Calculated properties

glassy GeSe2, one He atom, at one supercell's bottleneck, with a closest He–Se contact of 2.72 Å and its centre 2.58 Å from the nearest atom of the empty host
functional: PBE0-D3(BJ) on r2SCAN+rVV10 geometries
remark: not checked against measurements; a learned potential made the glass
permeation energy barrier ΔE_perm (top of the easiest pathway through the glass, with the free gas as zero): 0.25 eV
migration energy E_m (deepest site to the peak of the lowest-barrier path across the glass): 0.29 eV

glassy As2Se3, one H2O molecule, at one supercell's bottleneck, with a closest H–Se contact of 2.32 Å and its centre 1.99 Å from the nearest atom of the empty host
functional: PBE0-D3(BJ) on r2SCAN+rVV10 geometries
remark: not checked against measurements; a learned potential made the glass; one of the path's saddles is unconfirmed, so the barrier may be too low; a lower path may be missing
permeation energy barrier ΔE_perm (top of the easiest pathway through the glass, with the free gas as zero): 0.29 eV
migration energy E_m (deepest site to the peak of the lowest-barrier path across the glass): 0.84 eV

amorphous TiSi2O6, one N2 molecule, at one cell's bottleneck, in a ring of 3 Ti, 3 Si and 6 O atoms, centred 2.08 Å from the nearest atom of the undisturbed glass, closest contact N to O 2.59 Å
functional: PBE0-D3(BJ) on r2SCAN+rVV10 geometries
remark: not checked against measurements; a learned potential made the glass
permeation energy barrier ΔE_perm (top of the easiest pathway through the glass, with the free gas as zero): 1.25 eV
migration energy E_m (deepest site to the peak of the lowest-barrier path across the glass): 1.56 eV